DFT results

r2SCAN shifted to the HSE06 gap + SOC predicts that YbZrSi2O7 (C2) has a long-wavelength index of refraction of 2.08, an electronic part of the relative permittivity (εel) of 4.31, a 589 nm refractive index of 2.61, a static electronic birefringence of 0.382, a Δn(589 nm) of 1.130 and an absorption threshold for vertical transitions at α = 1 μm⁻¹ of 1.73 eV.
r2SCAN shifted to the HSE06 gap gives Na2Hg3S4 (Pbca) a long-wavelength index of refraction of 2.43, an electronic part of the relative permittivity (εel) of 5.90, a 589 nm refractive index of 2.68, a static electronic birefringence of 0.232, a Δn(589 nm) of 0.313 and an absorption threshold for vertical transitions at α = 1 μm⁻¹ of 2.27 eV.
r2SCAN shifted to the HSE06 gap predicts that SrEu2(AsO4)2 (R-3m) has a long-wavelength index of refraction of 1.86, an electronic part of the relative permittivity (εel) of 3.45, a 589 nm refractive index of 1.91, a static electronic birefringence of 0.015, a Δn(589 nm) of 0.019 and an absorption threshold for vertical transitions at α = 1 μm⁻¹ of 3.26 eV.
r2SCAN shifted to the HSE06 gap gives ScIrZn4 (F-43m) a long-wavelength index of refraction of 4.63, an electronic part of the relative permittivity (εel) of 21.4, a 589 nm refractive index of 5.41, an absorption threshold for vertical transitions at α = 1 μm⁻¹ of 1.01 eV, a calculated absorption onset relative to the band gap of 0.03 eV and an absorption threshold for vertical transitions at α = 10 μm⁻¹ of 1.42 eV.
r2SCAN+rVV10 shifted to the HSE06 gap predicts that Na3YBr6 (P21/c) has a long-wavelength index of refraction of 1.78, an electronic part of the relative permittivity (εel) of 3.18, a 589 nm refractive index of 1.82, a static electronic birefringence of 0.008, a Δn(589 nm) of 0.010 and an Abbe number Vd of 31.
r2SCAN+rVV10 shifted to the HSE06 gap predicts that NH4NiWSe4 (P1) has a long-wavelength index of refraction of 2.74, an electronic part of the relative permittivity (εel) of 7.51, a 589 nm refractive index of 2.58, a static electronic birefringence of 0.387, a Δn(589 nm) of 0.980 and an absorption threshold for vertical transitions at α = 1 μm⁻¹ of 1.75 eV.
r2SCAN+U shifted to the HSE06 gap gives orthorhombic Cr2Mo3O12 (Pbcn) a long-wavelength index of refraction of 1.99, an electronic part of the relative permittivity (εel) of 3.96, a 589 nm refractive index of 2.05, a static electronic birefringence of 0.017, a Δn(589 nm) of 0.019 and an Abbe number Vd of 22.
r2SCAN+rVV10 shifted to the HSE06 gap predicts that orthorhombic PdS2 (Pbca) has a long-wavelength index of refraction of 3.29, an electronic part of the relative permittivity (εel) of 10.8, a 589 nm refractive index of 4.35, a static electronic birefringence of 1.020, a Δn(589 nm) of 1.772 and an absorption threshold for vertical transitions at α = 1 μm⁻¹ of 1.84 eV.
r2SCAN+U shifted to the HSE06 gap predicts that CuNi2Ge4O12 (P-1) has a long-wavelength index of refraction of 2.47, an electronic part of the relative permittivity (εel) of 6.10, a 589 nm refractive index of 2.08, a static electronic birefringence of 0.658, a Δn(589 nm) of 0.886 and an absorption threshold for vertical transitions at α = 1 μm⁻¹ of 1.11 eV.
r2SCAN shifted to the HSE06 gap + SOC predicts that Cs4PtS (P4/mmm) has a long-wavelength index of refraction of 2.10, an electronic part of the relative permittivity (εel) of 4.39, a 589 nm refractive index of 2.31, a static electronic birefringence of 0.009, a Δn(589 nm) of 0.018 and an absorption threshold for vertical transitions at α = 1 μm⁻¹ of 2.00 eV.
r2SCAN shifted to the HSE06 gap predicts that AuRhSe2 (R-3m) has a long-wavelength index of refraction of 3.40, an electronic part of the relative permittivity (εel) of 11.5, a 589 nm refractive index of 4.49, a static electronic birefringence of 0.300, a Δn(589 nm) of 0.626 and an absorption threshold for vertical transitions at α = 1 μm⁻¹ of 1.98 eV.
r2SCAN+U shifted to the HSE06 gap gives Zn2MnNpO6 (R-3) a long-wavelength index of refraction of 2.55, an electronic part of the relative permittivity (εel) of 6.48, a 589 nm refractive index of 3.08, a static electronic birefringence of 0.174, a Δn(589 nm) of 0.843 and an absorption threshold for vertical transitions at α = 1 μm⁻¹ of 1.79 eV.
r2SCAN shifted to the HSE06 gap gives AgPO3 (Pnma) a long-wavelength index of refraction of 1.72, an electronic part of the relative permittivity (εel) of 2.96, a 589 nm refractive index of 1.74, a static electronic birefringence of 0.060, a Δn(589 nm) of 0.064 and an Abbe number Vd of 49.
r2SCAN shifted to the HSE06 gap predicts that KGaP2S7 (C2) has a long-wavelength index of refraction of 2.24, an electronic part of the relative permittivity (εel) of 5.00, a 589 nm refractive index of 2.35, a static electronic birefringence of 0.142, a Δn(589 nm) of 0.184 and an Abbe number Vd of 14.
r2SCAN shifted to the HSE06 gap + SOC predicts that Pb(N3)Cl (P21/m) has a long-wavelength index of refraction of 2.33, an electronic part of the relative permittivity (εel) of 5.42, a 589 nm refractive index of 2.48, a static electronic birefringence of 0.752, a Δn(589 nm) of 0.906 and an Abbe number Vd of 11.
r2SCAN+rVV10 shifted to the HSE06 gap predicts that AgGa5Te8 (P-42m) has a long-wavelength index of refraction of 3.12, an electronic part of the relative permittivity (εel) of 9.71, a 589 nm refractive index of 3.44, a static electronic birefringence of 0.040, a Δn(589 nm) of 0.379 and an absorption threshold for vertical transitions at α = 1 μm⁻¹ of 1.13 eV.
r2SCAN shifted to the HSE06 gap predicts that Rb2Y4Cu4S9 (C2/m) has a long-wavelength index of refraction of 2.46, an electronic part of the relative permittivity (εel) of 6.03, a 589 nm refractive index of 2.65, a static electronic birefringence of 0.112, a Δn(589 nm) of 0.163 and an absorption threshold for vertical transitions at α = 1 μm⁻¹ of 2.94 eV.
r2SCAN+rVV10 shifted to the HSE06 gap gives CsBaPaS4 (I4mm) a long-wavelength index of refraction of 2.28, an electronic part of the relative permittivity (εel) of 5.20, a 589 nm refractive index of 2.46, a static electronic birefringence of 0.049, a Δn(589 nm) of 0.023 and an absorption threshold for vertical transitions at α = 1 μm⁻¹ of 2.81 eV.
r2SCAN+rVV10 shifted to the HSE06 gap predicts that C32H34N4O6 (P-1) has a long-wavelength index of refraction of 1.81, an electronic part of the relative permittivity (εel) of 3.27, a 589 nm refractive index of 1.88, a static electronic birefringence of 0.475, a Δn(589 nm) of 0.589 and an absorption threshold for vertical transitions at α = 1 μm⁻¹ of 3.50 eV.
r2SCAN+rVV10 shifted to the HSE06 gap predicts that AuClF2 (Pnna) has a long-wavelength index of refraction of 2.02, an electronic part of the relative permittivity (εel) of 4.08, a 589 nm refractive index of 2.10, a static electronic birefringence of 0.291, a Δn(589 nm) of 0.335 and an Abbe number Vd of 16.
r2SCAN shifted to the HSE06 gap gives Na3CuH4 (Pmn21) a long-wavelength index of refraction of 1.88, an electronic part of the relative permittivity (εel) of 3.54, a 589 nm refractive index of 1.99, a static electronic birefringence of 0.023, a Δn(589 nm) of 0.033 and an Abbe number Vd of 11.
r2SCAN+rVV10 shifted to the HSE06 gap gives ordered SbTe0.5S2.5 (Cmcm) a long-wavelength index of refraction of 3.87, an electronic part of the relative permittivity (εel) of 15.0, a 589 nm refractive index of 3.42, a static electronic birefringence of 2.253, a Δn(589 nm) of 0.669 and an absorption threshold for vertical transitions at α = 1 μm⁻¹ of 0.93 eV.
r2SCAN shifted to the HSE06 gap gives Sr2Ca(AsO4)2 (R-3m) a long-wavelength index of refraction of 1.76, an electronic part of the relative permittivity (εel) of 3.11, a 589 nm refractive index of 1.78, a static electronic birefringence of 0.011, a Δn(589 nm) of 0.011 and an Abbe number Vd of 57.
r2SCAN+rVV10 shifted to the HSE06 gap predicts that Mg2CdTeSe2 (Cmc21) has a long-wavelength index of refraction of 2.29, an electronic part of the relative permittivity (εel) of 5.24, a 589 nm refractive index of 2.43, a static electronic birefringence of 0.015, a Δn(589 nm) of 0.021 and an Abbe number Vd of 11.